First-principles data

- Ti4Nb4Si5Ge3 (Pm), +1.5% uniaxial strain along [100]: revTPSS D(E) averaged from about 0.4 eV below to about 0.4 eV above E_F 0.537 states/eV per atom
- MgCo6Si4Ge2 (P3m1), -2% biaxial strain in the (0001) plane: DFT-PBEsol D(E) averaged from about 0.4 eV below to about 0.4 eV above E_F 0.519 states/eV per atom, energy relative to the unstrained structure 13.35 meV atom⁻¹, avg. in-plane stress (+ = tension) -9.010 GPa
- ordered W0.5Mo0.5Al5 (P312), under 16 GPa: DFT-PBE D(E) averaged from about 0.4 eV below to about 0.4 eV above E_F 0.163 states/eV per atom
- nickel monoxide, 2D form, using the SnO cell parameters: DFT-PBEsol (remark: doubtful) D(E) averaged from about 0.4 eV below to about 0.4 eV above E_F 1.055 states/eV per atom, degree of spin polarisation around E_F -30.44 %, largest local magnetic moment (spin contribution) 0.570 μB
- titanium molybdenum nitride (TiMoN2) (P-6): DFT-PBEsol D(E) averaged from about 0.4 eV below to about 0.4 eV above E_F 0.186 states/eV per atom
- tantalum molybdenum oxide (Ta3MoO8) (Immm), under 20 GPa: AM05 D(E) averaged from about 0.4 eV below to about 0.4 eV above E_F 0.421 states/eV per atom, degree of spin polarisation around E_F -1.95 %, largest local magnetic moment (spin contribution) 0.370 μB
- Ge2SbGaTe5 (P3m1), P3m1 configuration, 10% heteroatomic pairs: DFT-r2SCAN D(E) averaged from about 0.4 eV below to about 0.4 eV above E_F 0.310 states/eV per atom
- zirconium aluminum carbide (Zr2Al3C4) (P63/mmc): WC D(E) averaged from about 0.4 eV below to about 0.4 eV above E_F 0.113 states/eV per atom
- tantalum molybdenum selenide (TaMoSe4) (P-3m1), +1.5% equibiaxial strain in (0001): DFT-PBE (remark: doubtful) D(E) averaged from about 0.4 eV below to about 0.4 eV above E_F 0.349 states/eV per atom
- B2 HgMn, uniaxial strain ε = +0.5% along [001]: DFT-PBEsol D(E) averaged from about 0.4 eV below to about 0.4 eV above E_F 0.587 states/eV per atom, largest local magnetic moment (spin contribution) 3.549 μB, energy relative to the unstrained structure -0.011 meV atom⁻¹, uniaxial stress (+ tensile, − compressive) -0.021 GPa [expt.: unstrained HgMn (Pm-3m): ordered moment = 3.9 μB (for Mn, neutron diffraction)]
- W-Al-Nb-Co compound WAl2NbCo8 (P3m1): DFT-r2SCAN D(E) averaged from about 0.4 eV below to about 0.4 eV above E_F 0.976 states/eV per atom, degree of spin polarisation around E_F -37.89 %, largest local magnetic moment (spin contribution) 1.529 μB
- Hf-Ag compound HfAg3 (P63/mmc): r2SCAN+SOC D(E) averaged from about 0.4 eV below to about 0.4 eV above E_F 0.852 states/eV per atom
- Nb2O2F3 (C2/c): DFT-PBEsol (remark: doubtful) D(E) averaged from about 0.4 eV below to about 0.4 eV above E_F 0.399 states/eV per atom
- Ti-W-Co compound TiW3Co8 (P-4m2), using the TiNb3Co8 cell parameters: DFT-r2SCAN D(E) averaged from about 0.4 eV below to about 0.4 eV above E_F 1.097 states/eV per atom, degree of spin polarisation around E_F -21.26 %, largest local magnetic moment (spin contribution) 1.670 μB
- Mn-Ga compound MnGa4 (Im-3m), +2.4% biaxial strain parallel to (001), zero out-of-plane strain: DFT-r2SCAN (remark: doubtful) D(E) averaged from about 0.4 eV below to about 0.4 eV above E_F 0.253 states/eV per atom, energy relative to the unstrained structure 12.26 meV atom⁻¹
- iron tantalum sulfide (FeTaS4) (Cmmm): DFT (LDA) D(E) averaged from about 0.4 eV below to about 0.4 eV above E_F 0.693 states/eV per atom, largest local magnetic moment (spin contribution) 1.141 μB